First-principles data

[PBE+D3(BJ)] InN (F-43m), (110) surface, 8.8 Å film: calculated smallest direct gap = 0.539 eV [observed: bulk InN (zincblende, F-43m): band gap 0.61 eV (direct)]
[PET-OMat-S (machine-learned potential)] InSr₂PO₆ (Fm3̄m, cubic): volume = 11.8 Å³ per atom
[PBEsol] SnO2 (P3221), (0001) surface, 10.4 Å film: mean distance to the nearest neighbour = 1.945 Å, distance between the film's outermost nuclei = 8.198 Å, shortest distance between two atoms = 1.922 Å
[PBEsol] quartz (silica) (P3₂21, trigonal), (0001) slab, 7.3 Å thick film: ionization potential = 8.50 eV [observed: SiO2 (amorphous): ionisation energy 9.4 eV]
[PBEsol] AuGaSeTe (R3m), (11-20) surface, 8.6 Å film: surface energy = 0.14 J/m²
[PBEsol] SiGe (Iba2, orthorhombic), neutral Ge self-interstitial (Geᵢ), supercell of 32 atoms: density of states within about 0.4 eV of the Fermi level = 0.256 states/eV per atom
[PBE] ZrHfSi₂SeS (P4mm, tetragonal): highest zone-centre vibration of the computed cell = 409.3 cm⁻¹
[LDA] Sr₂SeS (P4/mmm, tetragonal), (110) slab, 6.2 Å thick film: electron affinity = 1.72 eV
[PET-MAD-S 1.6 (machine-learned potential)] InBN₂ (P3m1, trigonal): volume = 10.5 Å³ per atom
[WC] PbCaBa₂O (P4/mmm, tetragonal): density of states within about 0.4 eV of the Fermi level = 0.263 states/eV per atom
[r2SCAN] NbWO₄ (P4̄2₁m, tetragonal): density of states within about 0.4 eV of the Fermi level = 0.348 states/eV per atom
[MACE-MPA-0 (machine-learned potential)] LuYO₃ (R32, rhombohedral), neutral Y monovacancy (V_{Y}), 30-atom host supercell, chemical potentials taken from the elemental phases (remark: doubtful): formation energy = 12.06 eV